Computed values

## free-standing (101) slab of polar orthorhombic (Pca21) ZrO₂ with 8 cation layers, polar axis c, with 1 × (O replaced by 2 F) on each face per 37 Å² cell, faces named by its polarization as cut
r2SCAN+rVV10 results
remark: not checked against measurements; the film left that phase as it relaxed, and what it became depends on the search
mean bond length of F bound to 1 cation (at the polarization's negative face): 1.92 Å
mean Bader charge of F bound to 1 cation (at the polarization's negative face): -0.70 e
average bond length d_avg of F coordinated to 2 metal atoms at the surface with negative polarization charge: 2.20 Å
mean Bader charge q_B of fluorine with 2 cation neighbours at the negatively polarised face: -0.78 e
average bond length d_avg of O coordinated to 3 metal atoms at the surface with negative polarization charge: 2.11 Å
mean Bader charge q_B of oxygen with 3 cation neighbours at the negatively polarised face: -1.30 e

## free-standing (101) slab of polar orthorhombic (Pca21) HfO₂ with 8 cation layers, polar axis c, with 1 × (O replaced by 2 F) on each face per 36 Å² cell
r2SCAN+rVV10 results
remark: not checked against measurements; it may have no barrier to the lower form; only metastable
mean bond length of F bound to 1 cation (at the polarization's positive face): 1.91 Å
mean Bader charge of F bound to 1 cation (at the polarization's positive face): -0.70 e
average metal–fluorine bond distance for F bonded to 2 cations at the positively poled surface: 2.15 Å
average Bader charge of F_2c on the P+ surface: -0.77 e
average metal–oxygen bond distance for O bonded to 3 cations at the positively poled surface: 2.11 Å
average Bader charge of O_3c on the P+ surface: -1.29 e

## a free-standing (01-12) film of 8 cation layers cut from α (corundum, R-3c) Al2O3, indexed on a 4.8 × 4.8 × 13.0 Å cell, with 1 HF taken up on each face per 24 Å² cell
r2SCAN+rVV10 results
remark: not checked against measurements
mean bond distance for surface fluorine with 1 nearest-neighbour cation: 1.71 Å
⟨q_Bader⟩ for surface F coordinated by 1 cation: -0.86 e
⟨d_M–O⟩ for surface μ_3-O: 1.84 Å
mean Bader charge q_B of μ_3-O at the surface: -1.64 e
⟨d_M–O⟩ for surface μ_4-O: 1.92 Å
mean Bader charge q_B of μ_4-O at the surface: -1.68 e

## free-standing (010) slab of polar orthorhombic (Pca21) Hf₀.₅Zr₀.₅O₂ with 6 cation layers, polar axis c, Hf and Zr in alternate planes, with 1 HF taken up on each face per 27 Å² cell
r2SCAN+rVV10 results
remark: not checked against measurements
mean bond distance for surface fluorine with 1 nearest-neighbour cation: 1.97 Å
⟨q_Bader⟩ for surface F coordinated by 1 cation: -0.73 e
⟨d_M–O⟩ for surface μ_2-O: 1.96 Å
mean Bader charge q_B of μ_2-O at the surface: -1.21 e
⟨d_M–O⟩ for surface μ_4-O: 2.21 Å
mean Bader charge q_B of μ_4-O at the surface: -1.36 e